Calculated properties

- unsupported 8-cation-layer (011) slab cleaved from ferroelectric o-Hf₀.₅Zr₀.₅O₂ (Pca21), polar axis c, Hf and Zr in alternate planes, with 2 × (OH⁻ added on the positive face and H⁺ added on the negative face) per 37 Å² cell: r2SCAN+rVV10 (remark: not checked against measurements) separation of cation layers 7 and 8 (layer 1 at the face with positive polarization charge) 1.739 Å
- unsupported 12-cation-layer (001) slab cleaved from ferroelectric o-HfO₂ (Pca21), polar axis c, 1×2 cell, with 1 × (O²⁻ added on the positive face and O²⁻ taken off on the negative face) per 52 Å² cell: r2SCAN+rVV10 (remark: not checked against measurements) separation of cation layers 7 and 8 (layer 1 at the face with positive polarization charge) 2.518 Å, separation of cation layers 8 and 9 (layer 1 at the face with positive polarization charge) 2.518 Å, separation of cation layers 9 and 10 (layer 1 at the face with positive polarization charge) 2.519 Å, separation of cation layers 10 and 11 (layer 1 at the face with positive polarization charge) 2.532 Å, separation of cation layers 11 and 12 (layer 1 at the face with positive polarization charge) 2.701 Å
- free-standing (100) slab of tetragonal (P42/nmc) ZrO₂ with 8 cation layers, indexed on a 3.6 × 3.6 × 5.2 Å cell, with 3 HF taken up on each face per 37 Å² cell: r2SCAN+rVV10 (remark: not checked against measurements; it may have no barrier to the lower form; sensitive to the arrangement of H; only metastable) interlayer spacing between cation layers 7 and 8 (numbered from the surface with the higher vacuum level) 1.696 Å
- free-standing rock-salt (Fm-3m) MgO(110) slab with 10 cation layers, 2×2 cell, with 3 H2O taken up on each face per 50 Å² cell: r2SCAN+rVV10 (remark: not checked against measurements; sensitive to the arrangement of H) interlayer spacing between cation layers 7 and 8 (numbered from the surface with the higher vacuum level) 1.489 Å, interlayer spacing between cation layers 8 and 9 (numbered from the surface with the higher vacuum level) 1.465 Å, interlayer spacing between cation layers 9 and 10 (numbered from the surface with the higher vacuum level) 1.524 Å